BaRhTeO6 (P312) by r2SCAN -> B/G ratio 2.51, longitudinal wave velocity 5.19 km/s, speed of sound (transverse waves) 2.65 km/s, mean sound velocity v_m 2.97 km/s, characteristic Debye temperature Θ 355 K, minimum lattice thermal conductivity 0.95 W/mK
MnNa2Cl6 (R-3) by r2SCAN+U+rVV10 -> average Bader volume of Na 9.6 Å³, average Bader volume of Mn 8.4 Å³, average Bader volume of Cl 29.4 Å³
Ru5V2TiB2 (P4/mbm) by r2SCAN -> N(E_F) 0.24 per eV per atom
La4K5Si4O16F (I-4) by r2SCAN shifted to the HSE06 gap -> E_onset (direct absorption, α = 1/μm) 6.94 eV, computed absorption onset relative to the band gap 0.02 eV, E_onset (direct absorption, α = 10/μm) 7.05 eV, α_dir(589 nm) 0.00 per μm, theoretical maximum power conversion efficiency of a 0.5 μm thick solar cell from direct absorption 0.0 %
CdCs2O2 (C2/m) by r2SCAN + SOC -> VB spin splitting 0.00 meV, valence-band spin-splitting constant 0.00 eV Å, conduction-electron spin splitting 0.00 meV, conduction-band spin-splitting coefficient α 0.00 eV Å
BaIrPd2In4 (R-3m) by r2SCAN -> shear modulus 30.2 GPa, E 79.1 GPa, negative ratio of transverse to axial strain 0.31, crystallographic density D_x 8.92 g/cm^3, bulk modulus of elasticity 64.9 GPa, elastic anisotropy index Aᵁ 2.4
C10H6F2N4 (P-1) by HSE06 -> computed band gap 2.4 eV
PdTlKBr4 (Pmmm) by r2SCAN + SOC -> r2SCAN band gap with spin-orbit coupling 1.10 eV
Ti2Pd3Al (Cmmm) by r2SCAN -> titanium 3d occupation number per atom 2.8, centre of gravity of the occupied Ti 3d states with respect to the Fermi energy -1.97 eV, palladium 4d occupation number per atom 9.2, centre of gravity of the occupied Pd 4d states with respect to the Fermi energy -4.04 eV, aluminum 3p occupation number per atom 2.4, centre of gravity of the occupied Al 3p states with respect to the Fermi energy -3.95 eV
Sn3InLa4 (Pmm2) by r2SCAN -> shortest In–Sn distance 2.95 Å, first-neighbor distance r(Sn–Sn) 3.03 Å, shortest La–Sn distance 3.33 Å
AgMn4O8 (I4/m) by r2SCAN -> average spin moment m_s per Mn site including the moments it induces 3.24 μ_B
PtRhRuNb (Pmmm) by r2SCAN -> interband ε_2 at 3 eV 33, interband ε_2 at 5 eV 8.2
GaF2 (C2/c) by r2SCAN -> shear modulus 26.9 GPa, E 65.8 GPa, negative ratio of transverse to axial strain 0.22, crystallographic density D_x 4.47 g/cm^3, bulk modulus of elasticity 39.5 GPa, elastic anisotropy index Aᵁ 1.1
Ta10NiBa4O30 (C2) by r2SCAN+U -> electron band mass 0.75 mₑ
IrRh4Ni5 (C2/m) by r2SCAN -> shear modulus 115 GPa, E 298 GPa, negative ratio of transverse to axial strain 0.29, crystallographic density D_x 12 g/cm^3, bulk modulus of elasticity 239 GPa, elastic anisotropy index Aᵁ 0.53
Al3FeZr2 (R-3m) by r2SCAN -> elastic constant C11 239 GPa, elastic constant C12 59.6 GPa, elastic constant C13 66.4 GPa, elastic constant C33 239 GPa, elastic constant C44 82.3 GPa, elastic constant C14 0.3 GPa